Computed values

Q: What does r²SCAN give for Co4Ni (Immm)?
A: The lattice parameter a is 2.463 Å, the unit-cell edge length b is 3.507 Å, the c lattice constant is 12.37 Å, the D_calc is 9.149 g/cm^3, the average nearest-neighbor distance ⟨dNN⟩ is 2.463 Å and the d_min(Co–first shell) is 2.463 Å.

Task: estimate the SevenNet-0 (machine-learned potential) result for Au3YB2 (P6/mmm).
Answer: bulk modulus 220 GPa

Q: What does TASK give for HgCd2Mg3Se6 (P3m1) (at 4 GPa)?
A: The effective mass of electrons is 0.22 m₀.

Q: What does PBEsol+D3(BJ) give for GeI4 (C2/c)?
A: The computed smallest valence-to-conduction band gap at the same k-point is 1.901 eV.

Q: What does HISS give for Sr4In2Zn6Sn3Ge5 (Fmm2) (-0.75% biaxial strain in the (001) plane)?
A: The computed band-gap energy is 0.00 eV.

Q: What does r²SCAN give for Fe3MoB4 (Cm)?
A: The D_calc is 7.151 g/cm^3, the average nearest-neighbor distance ⟨dNN⟩ is 1.991 Å, the lattice parameter a is 8.452 Å, the unit-cell edge length b is 5.962 Å, the c lattice constant is 7.054 Å and the angle between the a and c axes of the conventional cell is 126.7 deg.

Q: What does PBEsol give for Pd2PtTe3Se3 (P3m1)?
A: The computed band-gap energy is 0.00 eV.

Task: estimate the rev-vdW-DF2 result for AlB2N3 (Cm).
Answer: computed band-gap energy 2.11 eV